Calculated properties

Formula  System  Functional  Remark  Result
an O vacancy with 2 N in place of 2 O beside it near the interface of Al2O3 on Al0.25Ga0.75N(0001)  0.8 Å into the amorphous Al2O3 from interface 1, the Ga face, (0001), of Al0.25Ga0.75N against Al2O3  HISS  one site in one model; the same calculation in HSE06 missed its lab check  Et − Ev (+3/+1), Al0.25Ga0.75N 0.89 eV; Et − Ev (+1/0), Al0.25Ga0.75N 2.04 eV; Et − Ev (0/-2), Al0.25Ga0.75N 3.98 eV
an N dangling bond (backed by two Si) near the interface of Si3N4 on the polar faces of Al0.25Ga0.75N  5.3 Å into the amorphous Si3N4 from interface 1, the metal face, (0001), of Al0.25Ga0.75N against Si3N4  HSE06 hybrid DFT  one site in one model; this method missed its lab check  Et − Ev (+1/0), Al0.25Ga0.75N 1.99 eV; Et − Ev (0/-1), Al0.25Ga0.75N 2.08 eV
O_i near the SiO2/Al0.25Ga0.75N interface, both polar faces of Al0.25Ga0.75N  5.7 Å into the amorphous SiO2 from interface 2, the N face, (000-1), of Al0.25Ga0.75N against SiO2, bonded to 1 O + 1 Si at charge +1, bonded to 1 Ga + 1 Si at charge -2  HSE06 hybrid DFT  one site in one model; this method missed its lab check  Et − Ev (+1/0), Al0.25Ga0.75N 0.40 eV; E_CBM(Al0.25Ga0.75N) − ε(+1/0) 3.32 eV; (+1/0) charge transition level above the VBM of amorphous SiO2 1.23 eV; CTL (+1/0) depth below the a-SiO2 CBM 6.24 eV